Simulation summary

compound; symmetry; system; functional; remark; result
RhAl; Pm-3m; Ta on Rh's site at the antiphase boundary on (110), with a shift of 1/2[1-11], after sliding sideways from the ideal structure; r²SCAN; -; magnetic moment of Ta far from the fault 1.17 Bohr magnetons
amorphous multicomponent oxide with In, Ga and Zn cations in a mole ratio of 2:1:1; -; "O atom (of a hydroxyl; neighbours Ga at 2.06 Å (which has 5 O), In at 2.12 Å (5 O), Zn at 2.21 Å (4 O); H at 0.980 Å; 0.98 Å from the defect) at interstitial H (charge -1; as a hydroxyl; nearest metals In at 2.5 Å, Zn at 2.6 Å, Ga at 2.6 Å, In at 2.6 Å and In at 3.0 Å)"; r²SCAN; "such values missed their lab check; a learned potential made the glass; it may ionize in a larger cell; metals trap two of the electrons, and in HSE06 such forms are almost never as stable as charge +1; includes a lasting rearrangement of the glass"; "¹⁷O C_Q -5.00 MHz; quadrupolar asymmetry parameter ηQ 0.30"
gaseous HfH; -; name: hafnium monohydride; CCSD(T)//ωB97X-D3(BJ); not checked against measurements; "vertical electron affinity (VEA) 0.30 eV; adiabatic electron affinity 0.31 eV; negative-ion vertical detachment energy 0.40 eV"
Ru interstitial in a-Y₂Si₂O₇; -; EF = Eg/2 above the VBM; r²SCAN; "not checked against measurements; a learned potential made the glass"; stable charge state q 2 e
gas-phase ion-pair formation e⁻ + AlH2(NEt2) → AlH(NEt2)⁺ + H⁻ + e⁻; -; -; CCSD(T)//ωB97X-D3(BJ); not checked against measurements; thermochemical threshold at 0 K 9.04 eV
bare monoclinic HfO2(-111); -; ordered monolayer of the thiol C18H38S (R-SH → RS* + H*, R = octadecyl, H* on a surface anion), 2.29 molecules per nm², 1 per cell; BEEF-vdW on rev-vdW-DF2 geometries; "this kind of calculation missed its lab check; such changes were mostly too negative"; work function shift ΔΦ on coating (vacuum-level step, excluding band bending) -0.81 eV
amorphous multicomponent oxide with In, Ga and Zn cations in a mole ratio of 5:1:6; -; "O atom (bonded to 2 In, 1 Ga and 1 Zn; 3.05 Å from the defect) at an O vacancy holding one H (charge +1; as H on metal; the missing O was bonded to 1 In and 3 Zn; nearest metals Zn at 1.8 Å, In at 2.1 Å, Zn at 2.4 Å, Zn at 2.4 Å and In at 3.6 Å)"; LAK on r2SCAN geometries; "such values missed their lab check; a learned potential made the glass"; ¹⁷O C_Q 1.64 MHz
gas-phase electron-impact dissociative ionization HfF₄(OH₂) + e⁻ → H₂O⁺ + HfF₄ + 2e⁻; -; -; r2SCAN-D4//ωB97X-D3(BJ); not checked against measurements; thermochemical threshold at 0 K 13.10 eV
gas-phase dissociation SnH3(OMe) → SnH3 + OCH3; -; -; ωB97M-V//ωB97X-D3(BJ); not checked against measurements; BDE(0 K) 3.21 eV
non-crystalline InGaZnO₄; -; "O atom (neighbours Zn at 1.96 Å (which has 4 O), Ga at 2.03 Å (5 O), In at 2.13 Å (5 O), In at 2.29 Å (6 O); 2.71 Å from the defect) at an O vacancy (charge +2; the missing O was bonded to 1 In, 1 Ga and 2 Zn; nearest metals Zn at 2.2 Å, Zn at 2.4 Å, In at 2.4 Å, Ga at 3.0 Å and In at 3.6 Å)"; r2SCAN with half a core hole; "such values missed their lab check; a learned potential made the glass; includes a lasting rearrangement of the glass"; "O K-edge XANES onset shift (same atom, with defect minus without) 0.11 eV; O K-edge XAS centroid shift vs. the same atom in the defect-free structure 0.20 eV"
the reaction Ru(cymene)(chd)(g) + 32 H2O(g) → Ru(s) + 16 CO2(g) + 43 H2(g); -; chd: 1,3-cyclohexadiene, cymene: p-cymene; ωB97M-V with measured sublimation enthalpies; this method missed its lab check; ΔHr at 298 K 14.19 eV
near-interfacial V_O defect containing 2 added H atoms, a-Al₂O₃ on a-InGaZnO₄; -; distance from interface 2 into the amorphous Al₂O₃: 5.1 Å; HSE06; "one site in one model; the passivant doesn't stay bonded at the defect"; total spin moment in charge state +4 0.00 Bohr magnetons
GeTe cluster model GeH₂(OH)-TeGeH₃ in the intermediate state of its Ge–Te bond-breaking reaction with HF in water; -; "3 further explicit waters, etchant at 1 mol/L, associative path; at this point: adduct"; ωB97M-V/SMD//B3LYP-D4; -; "Wiberg bond index (WBI) for the Ge-Te bond to the departing group 0.65; IAO charge on the central Ge atom 0.95 e; leaving-tellurium IAO charge -0.47 e; Wiberg bond order of the new Ge–F bond 0.37"
magnesium-doped ZrO₂ in the polar Pca2_1 phase, Mg on 6.25% of cation sites with compensating V_O on 3.12% of O sites; -; unstressed, one Zr₃₀Mg₂O₆₂ SQS, uniform polarization inversion, SA-type oxygen displacement across the cation planes, Pbcm structure on the path; r²SCAN; not checked against measurements; "ferroelectric switching barrier 143.3 meV per formula unit; energy difference between the reversed and initial states at fixed dopant positions 21.1 meV per formula unit; half of the polarisation reversal 2P_s along the c-axis 72.3 μC/cm2"
post-reaction complex of the ligand exchange MoOF₄ + SiH₂Cl₂ → MoOClF₃ + SiH₂ClF in the gas phase; -; spin singlet; PW6B95-D3(BJ)//ωB97X-D3(BJ); not checked against measurements; ΔH_298 with respect to the isolated reactants -58.8 kJ/mol
amorphous indium zinc oxide with an atomic In:Zn ratio of 1:1; -; "O atom (bonded to 1 In and 3 Zn; 2.49 Å from the defect) at interstitial H (charge +1; as a hydroxyl; nearest metals Zn at 2.5 Å, In at 2.6 Å, In at 2.6 Å, Zn at 2.6 Å and Zn at 2.9 Å)"; r²SCAN; "not checked against measurements; a learned potential made the glass; includes a lasting rearrangement of the glass; without the cell's charged background, about 0.2 eV higher per unit of positive charge; with the core hole its sign may differ"; "O 1s BE shift (initial state only) vs. mean O BE of the defect-free film 0.02 eV; O 1s binding energy shift in the initial-state approximation, relative to the same atom without the defect -0.24 eV"